{"formula": "zinc blende GaAs", "sg": "F-43m, cubic", "case": "interstitial Ti atom (Ti(i)), charge +1, spin 3/2, about Td symmetry, nucleus: As with 4 Ga at 2.39 to 2.46 Å, 5.02 Å from the atom with the most spin, mean of 4 alike", "xc": "DD-PBE0 on HSE06 geometries", "CQ(⁷⁵As) [MHz]": 36.0, "Voronoi spin population of the atom [electrons]": -0.002}